Calculated properties

- Ca2SnSe4 (Cmmm, #65): r2SCAN + SOC valence-band spin splitting 0.00 meV, k-linear spin-splitting coefficient of the valence band 0.00 eV Å, spin splitting of the conduction band 0.00 meV, spin-splitting strength α in the conduction band 0.00 eV Å
- BaSnNb2O8 (C2/m, #12): r2SCAN + SOC valence-band spin splitting 0.00 meV, k-linear spin-splitting coefficient of the valence band 0.00 eV Å, spin splitting of the conduction band 0.00 meV, spin-splitting strength α in the conduction band 0.00 eV Å
- dehydroxylated pyrophyllite (Al2Si4O11): r2SCAN + SOC valence-band spin splitting 0.00 meV, k-linear spin-splitting coefficient of the valence band 0.00 eV Å, spin splitting of the conduction band 0.00 meV, spin-splitting strength α in the conduction band 0.00 eV Å
- CaTcO4Br (C2/m, #12): r2SCAN + SOC valence-band spin splitting 0.00 meV, k-linear spin-splitting coefficient of the valence band 0.00 eV Å, spin splitting of the conduction band 0.00 meV, spin-splitting strength α in the conduction band 0.00 eV Å
- BaHgBr6 (P2/m): r2SCAN + SOC valence-band spin splitting 0.00 meV, k-linear spin-splitting coefficient of the valence band 0.00 eV Å, spin splitting of the conduction band 0.00 meV, spin-splitting strength α in the conduction band 0.00 eV Å
- Na2MoO2F4·H2O (P212121): r2SCAN + SOC valence-band spin splitting 0.00 meV, spin splitting of the conduction band 0.00 meV
- CsCdRhF6 (Imma, #74): r2SCAN + SOC valence-band spin splitting 0.00 meV, k-linear spin-splitting coefficient of the valence band 0.00 eV Å, spin splitting of the conduction band 0.00 meV, spin-splitting strength α in the conduction band 0.00 eV Å
- Ba6RhAs2I3 (C2/m, #12): r2SCAN + SOC valence-band spin splitting 0.00 meV, k-linear spin-splitting coefficient of the valence band 0.00 eV Å, spin splitting of the conduction band 0.00 meV, spin-splitting strength α in the conduction band 0.00 eV Å
- C14H19NO3 (P2_1, #4): r2SCAN + SOC valence-band spin splitting 0.00 meV, spin splitting of the conduction band 0.00 meV
- BaMoO4 (C2/m): r2SCAN + SOC valence-band spin splitting 0.00 meV, k-linear spin-splitting coefficient of the valence band 0.00 eV Å, spin splitting of the conduction band 0.00 meV, spin-splitting strength α in the conduction band 0.00 eV Å
- PbC2O4·2H2O (Pnma, #62): r2SCAN + SOC valence-band spin splitting 0.00 meV, k-linear spin-splitting coefficient of the valence band 0.00 eV Å, spin splitting of the conduction band 0.00 meV, spin-splitting strength α in the conduction band 0.00 eV Å
- Rb2MgIBr3 (Immm): r2SCAN + SOC valence-band spin splitting 0.00 meV, k-linear spin-splitting coefficient of the valence band 0.00 eV Å, spin splitting of the conduction band 0.00 meV, spin-splitting strength α in the conduction band 0.00 eV Å
- CH4FMgNa3O7P2 (P21/m): r2SCAN + SOC valence-band spin splitting 0.00 meV, k-linear spin-splitting coefficient of the valence band 0.00 eV Å, spin splitting of the conduction band 0.00 meV, spin-splitting strength α in the conduction band 0.00 eV Å
- C16H12ClN3S (P-1, #2): r2SCAN + SOC valence-band spin splitting 0.00 meV, k-linear spin-splitting coefficient of the valence band 0.00 eV Å, spin splitting of the conduction band 0.00 meV, spin-splitting strength α in the conduction band 0.00 eV Å
- Sr3TeO4I2 (Amm2, #38): r2SCAN + SOC valence-band spin splitting 36 meV, spin splitting of the conduction band 8 meV, spin-splitting strength α in the conduction band 0.18 eV Å
- HgScBr3 (R-3): r2SCAN + SOC valence-band spin splitting 0.00 meV, k-linear spin-splitting coefficient of the valence band 0.00 eV Å, spin splitting of the conduction band 0.00 meV, spin-splitting strength α in the conduction band 0.00 eV Å
- YAuOSe (P2_1, #4): r2SCAN + SOC valence-band spin splitting 11 meV, k-linear spin-splitting coefficient of the valence band 0.33 eV Å, spin splitting of the conduction band 40 meV, spin-splitting strength α in the conduction band 0.49 eV Å
- C28H10F10 (P-1): r2SCAN + SOC valence-band spin splitting 0.00 meV, k-linear spin-splitting coefficient of the valence band 0.00 eV Å, spin splitting of the conduction band 0.00 meV, spin-splitting strength α in the conduction band 0.00 eV Å
- C13H8Co2MoO7 (P-1, #2): r2SCAN + SOC valence-band spin splitting 0.00 meV, k-linear spin-splitting coefficient of the valence band 0.00 eV Å, spin splitting of the conduction band 0.00 meV, spin-splitting strength α in the conduction band 0.00 eV Å
- C11H10CrO3 (P2_1/m, #11): r2SCAN + SOC valence-band spin splitting 0.00 meV, k-linear spin-splitting coefficient of the valence band 0.00 eV Å, spin splitting of the conduction band 0.00 meV, spin-splitting strength α in the conduction band 0.00 eV Å
- C6H5O2N (P-1): r2SCAN + SOC valence-band spin splitting 0.00 meV, k-linear spin-splitting coefficient of the valence band 0.00 eV Å, spin splitting of the conduction band 0.00 meV, spin-splitting strength α in the conduction band 0.00 eV Å
- CsAg2YBr6 (R3, #146): r2SCAN + SOC valence-band spin splitting 41 meV, spin splitting of the conduction band 0.00 meV
- K3PtF7 (P4/mbm, #127): r2SCAN + SOC valence-band spin splitting 0.00 meV, k-linear spin-splitting coefficient of the valence band 0.00 eV Å, spin splitting of the conduction band 0.00 meV, spin-splitting strength α in the conduction band 0.00 eV Å
- LiGa(NH2)4 (P21): r2SCAN + SOC valence-band spin splitting 0.00 meV, spin splitting of the conduction band 0.00 meV